Calculated properties

- hydroxylated (101) surface of α-cristobalite SiO2, 4.9 OH nm⁻², all single silanols, reaction O-Si(nPr)Cl2* + H2O → O-Si(nPr)Cl(OH)* + HCl (co-reactant's ligand exchange; following O-H* + Si(nPr)Cl3 → O-Si(nPr)Cl2* + HCl; the grafted Si is bonded to one O of the surface), 1.63 nm² cell: ωB97M-V//r2SCAN+rVV10 with a CCSD(T) cluster correction (remark: r2SCAN+rVV10 missed its lab check on barriers) forward reaction barrier from the adsorbed state 0.68 eV, energy of the transition state above the separated reactants 0.14 eV, reverse barrier height with respect to the products in their adsorbed state 0.81 eV, overall barrier height, largest energy difference between any state and a later, higher one, counting desorption 0.72 eV
- amorphous HfO2, reaction Hf-O + H2 → Hf-H + H-O of one molecule with one Hf-O bond, at one 2.2 Å bond picked as typical, with the attacked Hf bonded to 8 O, and the leaving O to 3 Hf at angles of 103° and 144° to the bond: PBE0-D3(BJ) on r2SCAN+rVV10 geometries (remark: barely checked against measurements; a learned potential made the glass; other bonds change too; probably about 0.2 eV too low, to judge by coupled cluster on molecules; the search is unsure in glasses with a metal; includes the molecule's move from another atom, where it may react more easily; the attacked bond doesn't fully break; a higher saddle may lie on the way) activation barrier ΔE‡ referenced to the molecule's most stable precursor state at the bond 2.20 eV
- bare TiN(100) slab, reaction [C5H4N]* + Ru(PhEt)(Et-chd) → [C5H4N]Ru(PhEt)* + Et-chd (Ru(PhEt)(Et-chd) = (1-ethyl-1,4-cyclohexadiene)(ethylbenzene)ruthenium) at a full inhibitor layer of pyridine (bound by pyridine → C5H4N* + ½ H2; 4.5 per nm²), less one molecule per cell,, 1.78 nm² cell: r2SCAN+rVV10 (remark: not checked against measurements; from a constrained structure, not a true saddle; its electronic state is in doubt) transition-state energy relative to the adsorbed state 5.28 eV
- H/Si(110) surface, H-covered everywhere but the reaction site, reaction GeH3C4H9(g) → GeH2C4H9* + H* (dissociative adsorption) at two bonded surface atoms (bare Si and bare Si), 1.25 nm² cell: HSE06-D3(BJ)//r2SCAN+rVV10 with a ωB97M-V cluster correction (remark: r2SCAN+rVV10 missed its lab check on barriers) forward reaction barrier from the adsorbed state 0.80 eV, energy of the transition state above the separated reactants 0.07 eV, effective energy barrier (largest climb from any state to any later state on the path) 0.80 eV
- vitreous Al2SiO5, reaction Al-O + H2O → Al-OH + H-O of one molecule with one Al-O bond, at the bond with the lowest transition state found: PBE0-D3(BJ) on r2SCAN+rVV10 geometries (remark: barely checked against measurements; a learned potential made the glass; probably about 0.2 eV too low, to judge by coupled cluster on molecules; the search is unsure in glasses with a metal; a higher saddle may lie on the way) activation barrier ΔE‡ referenced to the molecule's most stable precursor state at the bond 0.50 eV
- H-covered Si(110), reaction H* + H* → H2(g) (recombinative desorption) at two bonded surface atoms (Si-H and Ge-H), 1.25 nm² cell: HSE06-D3(BJ)//r2SCAN+rVV10 with a CCSD(T) cluster correction (remark: r2SCAN+rVV10 missed its lab check on barriers; a higher saddle may lie on the way; other bonds change too; the surface rearranged as it relaxed) E_act 2.67 eV, reverse barrier height with respect to the products in their adsorbed state 0.85 eV
- amorphous WO3 with 4.1 OH per nm² (a model of tungsten's native oxide), reaction BuSH → SBu* + H* (by S-H scission; BuSH = butanethiol), 1.46 nm² cell: rev-vdW-DF2//r2SCAN+rVV10 (remark: r2SCAN+rVV10 missed its lab check on barriers; one patch of a glass that a learned potential made) transition-state energy relative to the adsorbed state 1.17 eV, saddle-point energy relative to the isolated reactants 0.34 eV
- amorphous Si3N4 with 4.3 NH2 and 4.3 NH per nm², reaction N-H* + Ti(NMe2)4 → N-Ti(NMe2)3* + HNMe2 (Ti(NMe2)4 = tetrakis(dimethylamido)titanium), 1.16 nm² cell: rev-vdW-DF2//r2SCAN+rVV10 (remark: r2SCAN+rVV10 missed its lab check on barriers; its edge-sharing tetrahedra may be unusually reactive; one patch of a glass that a learned potential made; the slab has a lower form) transition-state energy relative to the adsorbed state 0.55 eV, saddle-point energy relative to the isolated reactants -0.27 eV
- H-covered (0001) surface of the 4H polytype of SiC, with bilayer steps, reaction SiH2(g) + H* → SiH3* (insertion in a surface bond) at a surface C atom at a step's edge, 2.62 nm² cell: rev-vdW-DF2//r2SCAN+rVV10 (remark: not checked against measurements; a barrierless path may exist) forward reaction barrier from the adsorbed state 0.64 eV, reverse reaction barrier 2.53 eV, effective energy barrier (largest climb from any state to any later state on the path) 0.64 eV
- amorphous form of HfF4, ligand transfer F* + AlCl(CH3)2 → Cl* + AlF(CH3)2, which hands Cl to a top Hf atom (originally bonded to 6 F), 1.39 nm² cell: rev-vdW-DF2//r2SCAN+rVV10 (remark: r2SCAN+rVV10 missed its lab check on barriers; a barrierless path may exist; a ligand has nearly transferred in the adsorbed state; a lower path may exist; much of the barrier may be the way back from a partly reacted state; one site of one small amorphous model) intrinsic barrier from the adsorbed state 0.90 eV, maximum energy climb along the path through desorption, from any state to a later one 1.52 eV
- hydroxylated (0001) surface of hexagonal La2O3 with 10.0 OH groups per nm², reaction O-H* + O-Hf(NMe2)3* → (O)2Hf(NMe2)2* + HNMe2 (later ligand exchange; following O-H* + Hf(NMe2)4 → O-Hf(NMe2)3* + HNMe2; the grafted Hf is bonded to one O and two OH of the surface), 1.20 nm² cell: r2SCAN+rVV10 (remark: this method missed its lab check on barriers) E_act 0.27 eV, reverse barrier height with respect to the products in their adsorbed state 0.74 eV, overall barrier height, largest energy difference between any state and a later, higher one, counting desorption 0.73 eV
- bare Mo(110), reaction BuPO3H2 → PC4H11O2* + O* (BuPO3H2 = butylphosphonic acid), 1.12 nm² cell: rev-vdW-DF2//r2SCAN+rVV10 (remark: r2SCAN+rVV10 missed its lab check on barriers) transition-state energy relative to the adsorbed state 0.72 eV, saddle-point energy relative to the isolated reactants -1.03 eV
- Ge(111) with a monolayer of Cl (one on each outermost Ge atom), etch step (*Ge)3GeCl + H2O(g) → (*Ge)2GeCl(OH) + *GeH (H2O breaking the Ge-Ge back bond), 1.25 nm² cell: r2SCAN+rVV10 (remark: this method missed its lab check on barriers) ΔE‡ relative to the adsorbed reactants 2.21 eV, ΔETS vs. isolated reactants 2.06 eV, activation energy of the reverse reaction 1.03 eV, overall reaction barrier, taken as the greatest climb from any state to one after it 2.21 eV
- amorphous Al2O3 with 7.2 OH per nm², carrying the product of MoF6 → MoF5* + F* (with one of the surface's O pulled off it and onto the Mo in the product's settled form, so that the unit has no bond to the surface), reaction MoOF5* + H2 → MoHF5(OH)*, 1.11 nm² cell: rev-vdW-DF2//r2SCAN+rVV10 (remark: not checked against measurements; one patch of a glass that a learned potential made; the precursor's own reaction is doubtful; the slab has a lower form) transition-state energy relative to the adsorbed state 2.27 eV, saddle-point energy relative to the isolated reactants 2.18 eV, final-state energy with products adsorbed, relative to reactants at infinite separation 1.26 eV